With PBEsol with the coupling to phonons, we obtain for NaPd3Sb2 in P6mm a Sommerfeld coefficient γ of 8.36 mJ/(mol K²).